Simulation summary

compound & symmetry & case & method & remark & result \\
\hline
NaVO2F2 & P21 & N on O's site, site 2a at 0.41 0.51 0.86 & r2SCAN with HSE06 band edges & further charges may be stable & transition level ε(3+/2+) measured from the VBM 1.78 eV; transition level ε(3+/2+) measured down from the CBM 2.08 eV; transition level ε(2+/+) measured from the VBM 2.37 eV; transition level ε(2+/+) measured down from the CBM 1.49 eV \\
In₂GeSe & #122 & Se_{In} & DD-RSH-CAM & - & transition level ε(+/0) measured from the VBM 0.06 eV; transition level ε(+/0) measured down from the CBM 0.48 eV; transition level ε(0/−) measured from the VBM 0.52 eV; transition level ε(0/−) measured down from the CBM 0.02 eV \\
CdBe₂Se₃ & #43 & Se_{Cd} & r2SCAN with HSE06 band edges & further charges may be stable & transition level ε(2+/+) measured from the VBM 0.27 eV; transition level ε(2+/+) measured down from the CBM 3.07 eV; transition level ε(+/0) measured from the VBM 0.73 eV; transition level ε(+/0) measured down from the CBM 2.61 eV; transition level ε(0/2−) measured from the VBM 1.81 eV; transition level ε(0/2−) measured down from the CBM 1.53 eV \\
MgZn₂S₃ & #44 & Al_{Zn} & DD-RSH-CAM & further charges may be stable & transition level ε(+/−) measured from the VBM 4.36 eV; transition level ε(+/−) measured down from the CBM 0.16 eV \\